First-principles data

DFT-PBEsol run on SiGe7 in Cm finished: N(E) within ~0.4 eV of EF = 0.069 states/eV per atom
DFT (LDA) run on 3R-MoSSe in R3m, sheet, 1 layer (remark: doubtful) finished: electron band mass = 0.54 m_0
DFT-PBE run on GeSi2 in Pm finished: unit-cell parameter a = 6.811 angstrom, lattice constant b = 3.938 angstrom, cell length c = 9.637 angstrom
DFT-PBEsol run on calcium sulfate in F-43m, (110) facet, film thickness 6.0 Å finished: surface formation energy = 0.19 J/m²